Computed values

| formula | space group | system | functional | result |
|---|---|---|---|---|
| YIrPtSi₂ (1 0 0) | P4/nmm, #129 | 10.2 Å thick film | r2SCAN+D3(BJ)-ATM | work function 4.44 eV |
| Hf₃Ti₃Ge₂Si (10-10) | P-62m, #189 | 6.0 Å thick film | r²SCAN | density of states within about 0.2 eV of the Fermi level 1.210 states/eV per atom |
| Sr2PtNSb | P4/mmm | In substituting for Sb, 1 in 6 | optB88-vdW | density of states within about 0.4 eV of the Fermi level 0.339 states/eV per atom |
| LuAlSi | Cmcm | neutral Si vacancy, 36-atom cell | PBEsol | density of states within about 0.4 eV of the Fermi level 0.319 states/eV per atom |
| L12 VRh₃ | - | La atom occupying a vanadium lattice site (La_V), on 1 of 8 sublattice sites | HSE06 | density of states within about 0.4 eV of the Fermi level 0.470 states/eV per atom |
| Ta8Mo | I4/mmm | - | r²SCAN | calculated band gap 0.00 eV |
| NaLaSe₂ (10-10) | R-3m, #166 | 12.5 Å thick film | LDA | electron affinity 3.20 eV |
| KBaHgSb | F-43m | - | r2SCAN+rVV10 | electron effective mass 0.21 electron masses |